According to r2SCAN, MoTi [#65] has a volume of 15.9 Å³/atom. According to PBEsol, Ge₃PbSi₂ (010) [#44] (18.4 Å film) has a mean distance to the nearest neighbour of 2.463 Å, a distance between the film's outermost nuclei of 17.58 Å and a shortest distance between two atoms of 2.384 Å. At the PBEsol level, a Sn-on-Ge substitution in GeSi₇ [#215] (1 in 4) shows a substitution energy of 0.51 eV. According to PET-OMAD-S (machine-learned potential), Br substituting for S in Hf2SSe2Te [P3m1] (under +1.2% of biaxial strain in the (0001) plane (on the ordered crystal's own axes), 1 in 4) (remark: doubtful: it includes the strain energy of another functional's geometry) has a substitution energy of 0.32 eV. According to PBE, NTiZr [#31] has a density of states within about 0.2 eV of the Fermi level of 0.511 states/eV per atom, a shear modulus (Hill average) of 96.00 GPa, a Young's modulus (Hill average) of 245.2 GPa, a Poisson's ratio (Hill average) of 0.277, a longitudinal speed of sound in a polycrystal of 7.252 km/s and a transverse speed of sound in a polycrystal of 4.028 km/s. At the LAK level, a neutral P interstitial in marcasite-type RuP2 [Pnnm] (24-atom cell) shows a computed gap between filled and empty levels of 0.000 eV. According to PBEsol, a neutral Ge-on-C antisite (next to 4 Si) in C₂GeSi [#156] (32-atom cell) has a mean outward shift of the defect site's first shell of neighbours of 0.235 Å and a largest shift of a host atom of 0.311 Å. At the MACE-MPA-0 (machine-learned potential) level, N₃TiVZr [#156] shows a volume of 10.1 Å³/atom. At the PBE level, D019 MoRh₃ (0001) (6.6 Å film) shows a density of states within about 0.2 eV of the Fermi level of 1.494 states/eV per atom. According to PBEsol, Nb4P4SeS3 [C2] has a formation energy of -0.92 eV/atom. When AsB (cubic, F-43m) is measured, the band gap is 2.1 eV (single crystal, (110) face, approximate, interior of cleaved surface, p-type, possible tip-induced band bending, scanning tunnelling spectroscopy). At the LDA level, cubic AsB (110) (10.2 Å film) shows a computed band gap of 0.48 eV. According to PBE, NbW [#221] has a density of states within about 0.4 eV of the Fermi level of 0.687 states/eV per atom, a Drude plasma energy (mean over directions) of 8.097 eV, a resistivity times mean free path, ρλ (mean over directions) of 6.837 10⁻¹⁶ Ω m² and an energy of mixing from Nb and W in the Im-3m structure of -43.72 meV/atom. At the LDA level, a Ta-on-W substitution in BW₂ [#140] (1 in 16) (remark: doubtful: it includes the strain energy of another functional's geometry) shows a substitution energy of -0.55 eV. According to HSE06@PBE, TlGaSSe [P3m1] (remark: doubtful: the step to a band edge, which was taken from another method's bands, may not hold here) has a computed band gap of 0.00 eV. According to PBEsol, a neutral Bi-on-Te antisite (next to 3 Mn) in a sheet of Bi₂MnTe₄ (under +0.8% of biaxial strain in its plane, 28-atom cell) has a net spin moment of the cell of 19 μB and a largest spin moment on one atom of 4.053 μB. According to LDA, a neutral Sb-site vacancy in a sheet of GeSbTe₄Y (28-atom cell) (remark: doubtful) has a net spin moment of the cell of 0.299 μB and a largest spin moment on one atom of 0.047 μB.